Simulation summary

With HSE06 + a hydrogenic model with r2SCAN's band mass, we obtain for interstitial Si in rock-salt PbSe [Fm-3m] (remark: a lower state may be missing; spin-orbit coupling matters here, and is left out; this method missed its lab check) a (+2/+1) double donor level above the valence band of 0.72 eV, a (+2/+1) double donor level below the conduction band of 0.00 eV, a (+1/0) donor level above the valence band of 0.72 eV and a (+1/0) donor level below the conduction band of 0.00 eV.
With transition-state theory with Eckart tunneling on PBE0-D3(BJ)//ωB97X-D3(BJ), we obtain for the gas-phase formation of TaBrF$_{4}$ and BBr$_{2}$F from TaF$_{5}$ and BBr$_{3}$ via ligand exchange (remark: not checked against measurements; part of the path wasn't followed, so the barrier may be higher; overstated, as the saddle lies below the reactants) a log10 of the bimolecular rate constant in cm³/(molecule·s) at 100 °C (high-pressure limit) of -14.7, a log10 of the bimolecular rate constant in cm³/(molecule·s) at 200 °C (high-pressure limit) of -14.8, a log10 of the bimolecular rate constant in cm³/(molecule·s) at 300 °C (high-pressure limit) of -14.8 and a log10 of the bimolecular rate constant in cm³/(molecule·s) at 400 °C (high-pressure limit) of -14.7.
Calculations on the reaction Ti(CH3CH(CH3)O)4* → TiO(CH3CH(CH3)O)3* + CH3CHCH3* on N/Ti-terminated TiN(100) with RPBE//rev-vdW-DF2 yield a reaction barrier measured from the adsorbed reactant of 1.14 eV and an apparent activation energy relative to the gas-phase reactant of 0.80 eV.
With harmonic transition-state theory on r2SCAN+rVV10//rev-vdW-DF2, we obtain for SiH$_{3}$OCH(CH$_{3}$)$_{2}$* dissociation to SiH$_{2}$OCH(CH$_{3}$)$_{2}$* + H* on the Ti$_{5}$Si$_{3}$(0001) surface exposing both Si and Ti (remark: the same calculation in rev-vdW-DF2 missed its lab check on barriers; run without spin, with rev-vdW-DF2's change with spin added; the program warned about an electronic state; the saddle has no imaginary mode on a rigid slab; the barrier may be too low, as DFT didn't follow the whole path; it probably has a faster way to split; the saddle is mainly another motion than the bond's breaking) a log10 k$_{fwd}$ (s⁻¹) at 200 °C of 9.3, a log10 k$_{fwd}$ (s⁻¹) at 300 °C of 9.9, a log10 k$_{fwd}$ (s⁻¹) at 400 °C of 10.4 and a log10 of the reverse rate coefficient in s⁻¹ per surface site at 300 °C, for unit coverages of the reacting species of 0.3.
With r2SCAN on HSE06 geometries, we obtain for a pair made of silicon on the carbon site and a vanadium-on-silicon substitution in 4H-SiC (4H polytype, charge +2, spin 1/2, on the hexagonal site of C and the hexagonal site of Si, about Cs symmetry, nucleus: V with 4 C at 2.14 to 2.39 Å and 6 Si at 2.17 to 2.64 Å, part of the defect and with the most spin) a net spin within the atom's Voronoi cell of 0.836 electrons.
Calculations on the aluminum–hafnium complex ($\mathrm{Al_{La}}$–$\mathrm{Hf_{La}}$) in hexagonal La$_{2}$O$_{3}$ (most favourable atomic arrangement for each defect charge) with HSE06 hybrid DFT (remark: not checked against measurements) yield an E$_{f}$(strained) − E$_{f}$(unstrained) for q = +1 at E$_{F}$ = E$_{VBM}$, hydrostatic ΔV/V$_{0}$ = -1.5% of -106 meV, an E$_{f}$(strained) − E$_{f}$(unstrained) for q = +1 at E$_{F}$ = E$_{VBM}$, hydrostatic ΔV/V$_{0}$ = +1.5% of 75 meV, a formation energy at -2% (001) biaxial strain relative to the unstrained crystal, charge state +1, Fermi level at the valence band maximum of -822 meV, a formation energy at +2% (001) biaxial strain relative to the unstrained crystal, charge state +1, Fermi level at the valence band maximum of 648 meV, a formation energy at -1% strain under [100] uniaxial stress relative to the unstrained crystal, charge state +1, energetically most favourable orientation, Fermi level at the valence band maximum of -43 meV and a formation energy at +1% strain under [100] uniaxial stress relative to the unstrained crystal, charge state +1, energetically most favourable orientation, Fermi level at the valence band maximum of 57 meV.
Calculations on the band of the Si-O stretch of OH bonded to Hf and Si (one mode per cell) at the reacting site after the step Hf-O-H* + GaMe3 → Hf-O-GaMe2* + CH4 (earlier: HfCl4 binds at O-H and loses Cl as HCl, then H2O replaces the grafted group's Cl with OH, releasing HCl (three times)) on Q³ α-cristobalite SiO$_{2}$(101) surface (4.9 SiOH nm⁻²) (simulation cell of 1.6 nm²) with rev-vdW-DF2 (remark: not checked against measurements; the product may have lower forms) yield a surface-normal component of the infrared intensity per cell of 31 km/mol.
Calculations on an F atom (bonded to C; F-C 1.37 Å; one of 3 alike) of intact adsorbed hexafluoroacetylacetone (enol) on bare, unpassivated (100) MgO (θ = 0.71 nm⁻²) with PBEsol ΔSCF on r2SCAN+rVV10 geometries (remark: not checked against measurements; at best metastable, as a reacted form is lower; a bond of the surface opens) yield a core-level F 1s binding-energy shift relative to F bonded to C in gaseous Hhfac, a mean over 3 such atoms of -2.36 eV.
With RPBE, we obtain for cubic Mo$_{3}$Si [Pm-3n] (Cr$_{3}$Si-type, uniaxial tension along [110], other stress components relaxed) (remark: the same calculation in r2SCAN missed its lab check; in r2SCAN an instability sets in before the peak) a theoretical tensile strength, taken at the first true-stress peak of 28.8 GPa.
Calculations on the cadmium–sulfur complex ($\mathrm{Cd_{Ga}}$–$\mathrm{S_{N}}$) in wurtzite GaN (charge +1, spin 1/2, about C1 symmetry, nucleus: N with 3 Ga at 1.94 to 1.95 Å and 1 Cd at 2.21 Å, with the most spin) with DD-PBE0 on HSE06 geometries yield a ¹⁴N Fermi contact hyperfine constant of 14.0 MHz, an axial part b of the ¹⁴N hyperfine interaction (A∥ = a$_{iso}$ + 2b) of 20.0 MHz, a ¹⁴N NQCC of 2.60 MHz and a net spin within the atom's Voronoi cell of 0.408 electrons.
With HSE06 hybrid DFT, we obtain for a silver-on-indium substitution ($\mathrm{Ag_{In}}$) in bixbyite In$_{2}$O$_{3}$ [Ia-3] (In site with 6 O ligands, mean bond length 2.18 Å, net spin moment 1 μB when the charge is +1 and 0 μB when it is 0, metastable geometry at charge 0) (remark: a lower electronic state was found; such values missed their lab check) an emission bandwidth at 0 K for electron capture by a center of charge +1 of 0.48 eV.
Calculations on a C atom (bonded to 3 H and N) of intact adsorbed MeNH2 on non-crystalline HfO$_{2}$ carrying 6.7 OH per nm² of surface (θ = 0.84 nm⁻²) with r2SCAN ΔSCF on r2SCAN+rVV10 geometries (remark: its lab check passed, but had no case like this; one small patch, and a learned potential made the glass) yield an E$_{B}$(C 1s) (adsorbate-free surface E$_{vac}$ = 0, calibrated to one experimental line) of 290.83 eV.
Calculations on the recoil ejection of AlCl2 from the surface of surface obtained by adding 6.3 Cl atoms per nm² to bare Al(100) (simulated at 0 K in a 1.27 nm² cell, one trajectory: AlCl2 (2 Al-Cl bonds to the surface, Al 1.81 Å below the highest atom) kicked as a whole along the outward normal with 2.807 eV, the departing fragment being the kicked atoms plus any ligands held on them, less any that have broken away) with r2SCAN molecular dynamics yield a backward pull on the departing fragment at 23.28 fs of 2.07 eV/Å, a backward pull on the departing fragment at 50.49 fs of 2.37 eV/Å, a backward pull on the departing fragment at 97.24 fs of 0.55 eV/Å, a backward pull on the departing fragment at 186.84 fs of -0.28 eV/Å and a backward pull on the departing fragment at 330.98 fs of -0.12 eV/Å.
Calculations on a Tc atom occupying a Zn lattice site in B4 ZnO (lowest formation energy configuration for each q) with DD-r2SCAN (remark: not checked against measurements) yield a relaxation volume ΔV$_{rel}$ of the +1 charge state, Fermi energy at the valence band edge of 10.0 Å3, a relaxation volume in charge state +1 with the Fermi level at the conduction band minimum of 12.4 Å3, a strain derivative of the defect formation energy, dE_f/dε, for biaxial tension in the (001) plane, q = +1, E$_{F}$ at the VBM of -216 meV/%, a strain sensitivity of the defect formation energy under [100] uniaxial tensile stress, signed minimum over orientations (q = +1, Fermi level at VBM) of -84 meV/% and a strain coefficient of the formation energy (tension positive) for uniaxial loading along [100] with free lateral relaxation, most positive over orientations, charge +1, Fermi level at E$_{V}$ of -47 meV/%.
Calculations on an ordered substitutional alloy with Be occupying 1/8 of the In sites in InP [F-43m] (charge-neutral In$_{7}$BeP$_{8}$ cell with F-43m symmetry, sheared on the (111) plane in the [11-2] direction, remaining stresses relaxed to zero) with r2SCAN meta-GGA yield a shear component of the Cauchy stress at an imposed shear strain of 39.4% of 4.94 GPa.
With RPBE + defect scattering theory, we obtain for interstitial O next to a vacancy of Sc in Al2Sc [Fd-3m] (remark: not checked against measurements) a dρ_0/dc (c → 0) of 45.2 μΩ cm per at.%.